First-principles data

N vacancy near the interface of SiO2 on Si3N4, 4.6 Å into the amorphous Si3N4 from interface 1, at a site bonded to 3 Si by HSE06 (remark: one site in one model; the glass itself may hold the carrier; not converged with the cell's size; this method missed its lab check; includes rebonding) -> E − E_V of amorphous Si3N4 for the vertical +2 → +1 transition 2.07 eV, E_rel (q: +2 → +1, after the vertical transition) 1.80 eV, mass-weighted displacement ΔQ between charge states +2 and +1 2.9 amu^½ Å